Calculated properties

We ran RPBE//rev-vdW-DF2 on P(CH₃)₃/η2-CuAl(001) (Al/Cu-terminated, b < c < a setting) (1.23 nm² surface supercell) (remark: not checked against measurements) and found that its coverage-averaged adsorption energy at 0.8/nm², per adsorbate, negative when stable is -0.62 eV, its coverage-averaged adsorption energy at 1.6/nm², per adsorbate, negative when stable is -0.49 eV, its coverage-averaged adsorption energy at 2.4/nm², per adsorbate, negative when stable is -0.31 eV and its coverage-averaged adsorption energy at 3.2/nm², per adsorbate, negative when stable is 0.04 eV.
When the gas-phase protolysis ReF6 + H2O2 → Re(OOH)F5 + HF is calculated with CCSD(T)//ωB97X-D3(BJ) (remark: the same calculation in ωB97M-V missed its lab check on activation energies; strong spin-orbit coupling is left out; its basis overbinds saddles with such heavy atoms, so the barrier is probably too low), the 298 K activation enthalpy for the doublet channel measured from the separated-reactant asymptote is 49.5 kJ mol⁻¹.
We ran RPBE on Ag3Sn [Pmmn] (D0a structure, axes b < c < a, in tension along [001], other stresses relaxed) (remark: past the first instability in r2SCAN) and found that its true tensile stress at 17.5% strain is 3.66 GPa, its true tensile stress at 20% strain is 3.80 GPa, its true tensile stress at 22.5% strain is 3.85 GPa, its true tensile stress at 25% strain is 3.83 GPa, its true tensile stress at 27.5% strain is 3.83 GPa and its true tensile stress at 30% strain is 3.56 GPa.
When ZrO₂:Tb (6.25 cat%) in the monoclinic P21/c phase with compensating V_O on 1.56% of sites (fully relaxed, single Zr₃₀Tb₂O₆₃ SQS) is calculated with HSE06 on r2SCAN+rVV10 geometries (remark: not checked against measurements; 4f levels left out), the calculated band gap Eg (counting any defect levels) is 5.16 eV.